DFT results

Compound; Symmetry; Case; experiment; Theory; Remark; Result
Pb5 S3 Se1 Te1(11-20) surface; R3m; 4.3 Å film; -; PBEsol; -; electron affinity 3.2 eV
Zr2TiSnN4Cl4; Fmm2; sheet, 3 layers; -; PBE+D3(BJ); doubtful; ionization potential 6.6 eV
w-boron nitride(11-20) surface; -; 3.8 Å film; BN (cubic, F-43m): electron affinity -0.3 eV; PBEsol; -; electron affinity 4.1 eV
LaYO2H2; P4/nmm; -; -; PBE; -; formation energy -2.2 eV/atom
C1 Ge1 Si10; P1; neutral Si vacancy defect (site 8 of 10), 48-atom cell; -; PBE; -; "mean outward shift of the defect site's first shell of neighbours -0.518 Å; largest shift of a host atom 1.500 Å"
FeB-type titanium monosilicide; -; -; formation enthalpy -39.2 kcal/mol (298 K); PBEsol; -; formation energy -0.9 eV/atom
C1 Ge2 Si1; P3m1; Ga at the Ge position (next to 1 C), 1 in 18; -; GFN1-xTB (tight binding); -; density of states within about 0.4 eV of the Fermi level 0.194 states/eV per atom
Co1 Cu1(11-20) surface; P-6m2; 4.9 Å film; -; RPBE; -; magnetic moment 0.9 μB/atom
L21 NbFe2Al; -; -; -; MACE-MPA-0+D3(BJ) (machine-learned potential); -; formation energy -0.4 eV/atom
B2 Co3 Ni1; Cmmm; -; -; PBEsol; -; "lattice constant a 4.168 Å; lattice constant b 6.963 Å; lattice constant c 6.947 Å"
2H-aluminum nitride; -; C at the N position, under -0.5% of biaxial strain in the (0001) plane, 25% C; -; PBE+D3(BJ); doubtful; "net spin moment of the cell 0.213 μB; largest spin moment on one atom 0.125 μB"
Al1 As4 Ga1 In2; P-42m; Si at the In position, 1 in 8; -; r2SCAN; -; "lattice constant a 5.861 Å; lattice constant c 5.873 Å; mean distance from the doped site to its 4 nearest neighbours 2.409 Å; change in volume per atom -1.108 %"
H1 P1 Sr2; P3m1; Ca at the Sr position (6-fold site), 1 in 18; -; PBE; -; substitution energy 0.2 eV
NbC; -; (001) film, about 11 Å thick, with Hf for the outermost Nb; -; WC; -; density of states within about 0.2 eV of the Fermi level 0.320 states/eV per atom
3C-elemental silver(110) surface; -; 10.0 Å film; -; LDA; -; density of states at the Fermi level 0.243 states/eV per atom
Sn3WO8; Immm; -; -; LDA; doubtful: it includes the strain energy of another functional's geometry; energy of mixing from SnO2 and WO2 in the P42/mnm structure 63.79 meV/atom
InGaAlN3; P3m1; (11-20) surface, 4.9 Å film; -; PBE; -; surface energy 1.5 J/m2
B32 LiCd(111) surface; -; 15.5 Å film; -; WC; doubtful: it includes the strain energy of another functional's geometry; surface energy 0.7 J/m2
Ba2 O6 Sn1 Ti1; Fm-3m; -; -; PBE; -; "calculated widest gap near the Fermi level 2.995 eV; calculated gap between filled and empty levels 2.995 eV"
Ga1 In1 N2(11-20) surface; R-3m; 9.4 Å film; -; PBEsol; -; work function 4.7 eV
RuB2 (ruthenium diboride); Pmmn; N at the B position, 1 in 16; -; r2SCAN; -; density of states within about 0.4 eV of the Fermi level 0.249 states/eV per atom
alpha-bismuth(10-11) surface; -; 18.9 Å film; Bi (phase not stated): mean surface energy 0.55 J/m² (523 K, approximate value); PET-OMat-S (machine-learned potential); -; surface energy 0.3 J/m2
GaAlO3; R3c; -; -; SevenNet-0 (machine-learned potential); -; formation energy -2.4 eV/atom
Mo1 Se1 Te1; P-3m1; 2D slab, 1 layer; -; RPBE; doubtful; ionization potential 4.6 eV
Co1 Fe2; Fmmm; -; -; RPBE; doubtful: it includes the strain energy of another functional's geometry; formation energy 0.0 eV/atom
MoReS4; C2/m; sheet, 1 layer; -; rev-vdW-DF2; -; density of states within about 0.2 eV of the Fermi level 0.519 states/eV per atom
CsCl-type cesium iodide(110) surface; -; 15.9 Å film; CsI (Pm-3m): band gap 6.0 eV (approximate, undoped); HSE06; -; calculated band gap 4.4 eV
YSc3AlInN6; Pmm2; -; -; PET-OMat-S (machine-learned potential); -; highest zone-centre vibration of the computed cell 663.5 cm⁻¹
Ge2 Sb1 Sc1 Se5; P3m1; 2D slab, 1 layer; -; LDA; doubtful; electron affinity 4.4 eV
Br2 I2 Pb1 Sn1; -; 2D slab; -; PBE; -; ionization potential 6.2 eV
BaS; P63/mmc; (11-20) surface, 6.6 Å film; bulk BaS (Fm-3m): band gap 4.0 eV; HSE06@PBE; -; calculated band gap 2.6 eV
C1 Ge1 Si4(010) surface; Imm2; 5.4 Å film; -; PBE; doubtful: it includes the strain energy of another functional's geometry; surface energy 1.1 J/m2